Calculated properties

formula	case	method	remark	center-of-mass distance from the midplane of the sheet [Å]	radial distance of the mass center from the surface normal through the defect center [Å]	tilt angle θ between the molecular axis and the 2D sheet's normal [degrees]	Bader charge of the molecule [e]	min. r(N_mol···C_sheet) [Å]	r_NN of the molecule [Å]
one N2 molecule on free-standing graphene with a divacancy	chemisorbed	r²SCAN+rVV10	bonds of the sheet break open; one such state, which may not be the lowest	0.00	0.00	90	-1.83	1.40	1.452